Task: estimate the r2SCAN+rVV10 result for a C atom (in C4H12N2Sb; bonded to 3 H and N; 1.2 Å above the adsorbate-free surface's top heavy atom) of the adsorbed product of the step O-H* + Sb(NMe2)3 → O-Sb(NMe2)2* + HNMe2 on HfO$_{2}$($\bar{1}$11) (monoclinic, hydroxylated, 2.3 terminal OH nm⁻² + 2.3 bridging OH nm⁻²) (adsorption density 0.76 nm⁻²) (remark: the product may have lower forms).
Answer: shortest bond length C-H 1.09 Å, longest bond length C-H 1.10 Å and bond length C-N 1.49 Å

Task: estimate the r2SCAN+rVV10 result for a C atom (bonded to 3 H and N; one of 6 alike) of intact adsorbed ZrCp(NMe2)3 on W(110) (clean surface) (adsorption density 0.88 nm⁻²) (remark: partly dissociated, with a bond stretched by over 18%).
Answer: shortest bond length C-H 1.09 Å, longest bond length C-H 1.10 Å, bond length C-N 1.47 Å and height above the adsorbate-free surface's top heavy atom 3.0 Å

Task: estimate the r2SCAN+rVV10 result for a C atom (in C4H12NSi; bonded to 2 H, N and C; one of 2 alike) of the adsorbed product of the step O-H* + SiH2(NEt2)2 → O-SiH2(NEt2)* + HNEt2 on Ge(100)-(2×1), with one OH and one H on each dimer, and every OH on the same side of the row (coverage 0.78 per nm²) (remark: the product may have lower forms).
Answer: shortest bond length C-H 1.09 Å, longest bond length C-H 1.10 Å, bond length C-N 1.48 Å, bond length C-C 1.52 Å and height above the adsorbate-free surface's top heavy atom 2.3 Å